First-principles data

We ran r²SCAN+rVV10 on a Ba_{Cs} center in CsK₂CoO₂ (I4/mmm, no. 139) (substitution level 1/5) and found that its ΔE_sub is 0.6 eV.
When a Co_{Ni}⁰ center in LaCoNi (P6̄m2, no. 187) (24-atom cell, chemical potentials of the pure elements) is calculated with r²SCAN (remark: doubtful: it includes the strain energy of another functional's geometry), the defect formation energy is 0.1 eV.